First-principles data

We ran r2SCAN+rVV10 on Ti4CO4 in No. 147 and found that its volume is 10.2 Å³ per atom.

When GaTi2SbO8 in No. 14 is calculated with r2SCANh, the theoretical band gap is 3.61 eV.

When RbTl2Fe3O6 in No. 4 is calculated with r2SCAN+rVV10, the volume is 17.7 Å³ per atom.

When GaAl4N5 in P21 is calculated with r²SCAN, the net magnetic moment is 0.00 μB per atom.

When Pd3Se in No. 63 is calculated with r²SCAN, the volume is 16.7 Å³ per atom.

When CaHfO in No. 59 is calculated with r²SCAN, the net magnetic moment is 0.00 μB per atom.

When MgNb2O4 in No. 58 (spin-unpolarized) is calculated with r²SCAN, the density is 5.83 g/cm³ and the cohesive energy is 6.46 eV/atom.

When the (021) face of FeWCl6 in No. 51 is calculated with r2SCAN+U+rVV10 (remark: perhaps lowered by a distortion), the surface energy is 0.13 J/m².